Calculated properties

Crystal & Space group & System & Theory & Result & experiment \\
\hline
Ag2Al2Se3Te & C2 & -1% biaxial strain in the (001) plane & PET-OMAD-S (machine-learned potential) & strain-induced change in total energy 1.094 meV atom⁻¹; average in-plane normal stress (+ tensile, − compressive) -0.675 GPa & - \\
CaMgSe$_2$ & P$\bar{4}$m2 & - & RPA@r²SCAN & mixing enthalpy with respect to F$\bar{4}$3m MgSe and F$\bar{4}$3m CaSe 34.03 meV atom⁻¹ & - \\
Ca$_4$N$_2$HCl & R$\bar{3}$m & - & HSE06 & minimum optical phonon frequency ω$_{min}$ at the Γ point (imaginary modes negative) 64.77 1/cm & - \\
beta-BeO & - & biaxially strained by -1.2% in the (100) plane & PET-OMat-S+D3(BJ) (machine-learned potential) & directionally averaged lattice thermal conductivity κ$_L$ at 300 K 237.1 W/(m K); κ$_L$ perpendicular to c at 300 K 187.9 W/(m K); κ$_L$ along the c axis at 300 K 335.4 W/(m K); average κ$_L$ at 300 K (isotopically pure) 239.4 W/(m K) & unstrained BeO (P63mc): thermal conductivity 270 W/(m K) (substrate ceramic), thermal conductivity 2.5 W/(cm K) (approximate); unstrained BeO (bromellite, P63mc): thermal conductivity 370 W/(m K) (in the basal plane) \\
In$_3$GaAsSb$_3$ & R3m & - & PBEsol & minimum optical phonon frequency ω$_{min}$ at the Γ point (imaginary modes negative) 28.43 1/cm; directionally averaged lattice thermal conductivity κ$_L$ at 300 K 9.693 W/(m K); κ$_L$ perpendicular to c at 300 K 10.05 W/(m K); average κ$_L$ at 300 K (isotopically pure) 9.747 W/(m K) & - \\
rock-salt ZrN & Fm-3m & +2.4% uniaxial strain along [001], other dimensions held & revTPSS & electronic DOS in a window of about ±0.2 eV centered on the Fermi energy 0.341 states/eV per atom; mean magnitude of the group velocity on the Fermi surface 9.892 10⁵ m/s; strain-induced change in total energy 10.86 meV atom⁻¹; uniaxial stress (+ tensile, − compressive) 11.78 GPa & - \\
Cu$_3$AuI$_4$ & P$\bar{4}$3m & - & N12 & m$_e$* 0.14 m_e & - \\
Nb$_4$ZnC$_2$S & P$\bar{6}$m2 & - & r²SCAN+SOC & cell volume per atom 14.1 Å^3/atom & - \\